DFT results

Formula  Space group  System  Theory  Remark  Result
ScAlO3 perovskite  -  F substitutional on O (FO), on the 4c site with fractional coordinates (0.46, 0.25, 0.62)  r2SCAN with HSE06 band edges  further charges may be stable  unpaired electron number in the q = +1 state 0.00; unpaired electron number in the q = 0 state 1
AgCuAl2Se4  I-42m, No. 121  Se self-interstitial (Se_i)  r2SCAN with HSE06 band edges  -  unpaired electron number in the q = +1 state 1; unpaired electron number in the q = 0 state 0.00; unpaired electron number in the q = -1 state 1; unpaired electron number in the q = -2 state 0.00
K2CdO2  Pbcn, No. 60  O vacancy defect (VO)  r2SCAN with HSE06 band edges  further charges may be stable  unpaired electron number in the q = +2 state 0.00; unpaired electron number in the q = +1 state 1; unpaired electron number in the q = 0 state 0.00
ilmenite-type CuVO3  R-3  C on O's site  r2SCAN with HSE06 band edges  -  unpaired electron number in the q = -1 state 1; unpaired electron number in the q = -2 state 0.00
BaMgO2  P4/nmm  Mg vacancy  r2SCAN with HSE06 band edges  -  unpaired electron number in the q = +1 state 1; unpaired electron number in the q = 0 state 0.00; unpaired electron number in the q = -1 state 1; unpaired electron number in the q = -2 state 0.00
Ca2Ge  Fm-3m  B on Ge's site  r2SCAN with HSE06 band edges  -  unpaired electron number in the q = +1 state 2; unpaired electron number in the q = 0 state 1; unpaired electron number in the q = -1 state 0.00
Cu2BeSiSe4  I-42m  Ni on Cu's site  r2SCAN with HSE06 band edges  further charges may be stable  unpaired electron number in the q = 0 state 1; unpaired electron number in the q = -1 state 0.00
SrSnSi3O9  P-6c2, No. 188  Li substitutional on Sr (LiSr)  r2SCAN with HSE06 band edges  further charges may be stable  unpaired electron number in the q = 0 state 1; unpaired electron number in the q = -1 state 0.00
Ca2Mg(PO4)2·2H2O  P-1  Mg on Ca's site  r2SCAN with HSE06 band edges  further charges may be stable  unpaired electron number in the q = +1 state 1; unpaired electron number in the q = 0 state 0.00; unpaired electron number in the q = -2 state 0.00
C14H14N12O6Zn  P-1, No. 2  F substitutional on O (FO), Wyckoff 2i, at 0.31 0.17 0.0 in direct coordinates  r2SCAN+rVV10 with HSE06 band edges  further charges may be stable  unpaired electron number in the q = +1 state 0.00; unpaired electron number in the q = 0 state 1
wurtzite-stannite Cu2ZnGeS4  -  antisite Cu on the Zn sublattice (CuZn)  r2SCAN with HSE06 band edges  -  unpaired electron number in the q = 0 state 1; unpaired electron number in the q = -1 state 0.00
BaTe  P6_3/mmc, No. 194  K substitutional on Ba (KBa)  r2SCAN+rVV10 with HSE06 band edges  further charges may be stable  unpaired electron number in the q = 0 state 1; unpaired electron number in the q = -1 state 0.00
LiCaTmF6  P4_2nm, No. 102  F vacancy defect (VF), on the 4c site with fractional coordinates (0.2, 0.2, 0.51)  r2SCAN with HSE06 band edges  further charges may be stable  unpaired electron number in the q = +1 state 0.00; unpaired electron number in the q = 0 state 1; unpaired electron number in the q = -1 state 0.00
chalcopyrite BeGeAs2  -  Sb substitutional on Ge (SbGe)  r2SCAN with HSE06 band edges  -  unpaired electron number in the q = +1 state 0.00; unpaired electron number in the q = 0 state 1
W2MoSe6  P-6m2  Ni on W's site  r2SCAN+rVV10 with HSE06 band edges  -  unpaired electron number in the q = +1 state 1; unpaired electron number in the q = -1 state 1; unpaired electron number in the q = -2 state 0.00
La3ZnGaSe7  P6_3, No. 173  Mg substitutional on La (MgLa)  r2SCAN+rVV10 with HSE06 band edges  further charges may be stable  unpaired electron number in the q = 0 state 1; unpaired electron number in the q = -1 state 0.00
AgCd2AlTe4  I-42m  In on Cd's site  r2SCAN+rVV10 with HSE06 band edges  -  unpaired electron number in the q = +1 state 0.00; unpaired electron number in the q = 0 state 1; unpaired electron number in the q = -1 state 0.00
NaZnPO4  P21/c  Mn on Zn's site  r2SCAN with HSE06 band edges  -  unpaired electron number in the q = +2 state 3; unpaired electron number in the q = +1 state 4; unpaired electron number in the q = 0 state 5
MgCoBO4  Pnma, No. 62  F substitutional on O (FO), Wyckoff 8d, x = 0.15, y = 0.54, z = 0.28  r2SCAN with HSE06 band edges  -  unpaired electron number in the q = +1 state 0.00; unpaired electron number in the q = 0 state 1
BaZrO3  I4/mcm, No. 140  N substitutional on O (NO), site at 0 0 0.25, multiplicity 4, Wyckoff letter a  r2SCAN with HSE06 band edges  -  unpaired electron number in the q = +3 state 2; unpaired electron number in the q = +2 state 1; unpaired electron number in the q = +1 state 0.00; unpaired electron number in the q = 0 state 1; unpaired electron number in the q = -1 state 0.00
Hf2TiS6  C2/m, No. 12  S vacancy defect (VS), Wyckoff 4i, at 0.37 0 0.98 in direct coordinates  r2SCAN+rVV10 with HSE06 band edges  further charges may be stable  unpaired electron number in the q = +2 state 0.00; unpaired electron number in the q = +1 state 1
MgZnTe2  P-4m2  Li on Zn's site  r2SCAN+rVV10 with HSE06 band edges  further charges may be stable  unpaired electron number in the q = 0 state 1; unpaired electron number in the q = -1 state 0.00
La3YO6  R-3, No. 148  Zr substitutional on Y (ZrY), site at 0 0 0, multiplicity 3, Wyckoff letter a  r2SCAN with HSE06 band edges  further charges may be stable  unpaired electron number in the q = +1 state 0.00; unpaired electron number in the q = 0 state 1
La2MoO6  I4_1/acd, No. 142  O vacancy defect (VO), 16e (0.24, 0, 0.25)  r2SCAN with HSE06 band edges  further charges may be stable  unpaired electron number in the q = +2 state 0.00; unpaired electron number in the q = +1 state 1